DFT-r2SCAN predicts that V2HfB6 (space group #191) has a nearest neighbours (B–B) of 1.70 Å, a nearest neighbours (V–B) of 2.36 Å and a nearest neighbours (Hf–B) of 2.40 Å.
DFT-r2SCAN predicts that filled skutterudite Pt4LaGe12 has a nearest neighbours (Pt–Ge) of 2.50 Å and a nearest neighbours (La–Ge) of 3.34 Å.
DFT-r2SCAN gives Ca2Au4Ga3Sn (space group P-4m2) a nearest neighbours (Au–Ga) of 2.49 Å, a nearest neighbours (Au–Sn) of 2.74 Å and a nearest neighbours (Ca–Au) of 3.36 Å.
DFT-r2SCAN gives Rb2CrMoN4 (space group R3) a nearest neighbours (Cr–N) of 1.80 Å, a nearest neighbours (Mo–N) of 1.85 Å and a nearest neighbours (Rb–N) of 3.10 Å.
DFT-r2SCAN gives Al28Ta (space group #217) a nearest neighbours (Al–Al) of 2.57 Å and a nearest neighbours (Ta–Al) of 2.89 Å.
DFT-r2SCAN predicts that Zn4CrV (space group #216) has a nearest neighbours (Zn–Zn) of 2.47 Å, a nearest neighbours (Cr–Zn) of 2.89 Å and a nearest neighbours (V–Zn) of 2.89 Å.
DFT-r2SCAN gives SnPd6Mn2 (space group #2) a nearest neighbours (Mn–Pd) of 2.68 Å and a nearest neighbours (Pd–Sn) of 2.72 Å.
DFT-r2SCAN gives Mn8NbZr3 (space group #8) a nearest neighbours (Mn–Mn) of 2.50 Å, a nearest neighbours (Nb–Mn) of 2.91 Å and a nearest neighbours (Zr–Mn) of 2.92 Å.
DFT-r2SCAN predicts that AlZnCuPd (space group #99) has a nearest neighbours (Cu–Zn) of 2.55 Å, a nearest neighbours (Cu–Al) of 2.57 Å and a nearest neighbours (Pd–Al) of 2.58 Å.
r2SCAN+rVV10 gives AgBaSeI (space group #166) a nearest neighbours (Ag–Se) of 2.73 Å, a nearest neighbours (Ba–Se) of 3.26 Å and a nearest neighbours (Ba–I) of 3.38 Å.
DFT-r2SCAN predicts that Ir2NiSc3 (space group #164) has a nearest neighbours (Sc–Ni) of 2.73 Å and a nearest neighbours (Sc–Ir) of 2.75 Å.
r2SCAN+rVV10 gives Ag2CsSbCl6 (space group #146) a nearest neighbours (Sb–Cl) of 2.57 Å, a nearest neighbours (Ag–Cl) of 2.62 Å and a nearest neighbours (Cs–Cl) of 3.35 Å.
r2SCAN+rVV10 gives Al2InCl8 (space group #12) a nearest neighbours (Al–Cl) of 2.10 Å and a nearest neighbours (In–Cl) of 2.76 Å.
r2SCAN+rVV10 gives Cs2LaPrSe4 (space group P2/m) a nearest neighbours (Pr–Se) of 3.01 Å, a nearest neighbours (La–Se) of 3.03 Å and a nearest neighbours (Cs–Se) of 3.60 Å.
r2SCAN+rVV10 predicts that C7H6Cl4N2O2 (space group #9) has a nearest neighbours (H–N) of 1.02 Å, a nearest neighbours (C–H) of 1.08 Å, a nearest neighbours (C–O) of 1.23 Å, a nearest neighbours (C–N) of 1.33 Å, a nearest neighbours (C–C) of 1.37 Å and a nearest neighbours (C–Cl) of 1.72 Å.
DFT-r2SCAN gives ScRh3Al2 (space group P4/mmm) a nearest neighbours (Rh–Al) of 2.60 Å and a nearest neighbours (Sc–Rh) of 2.73 Å.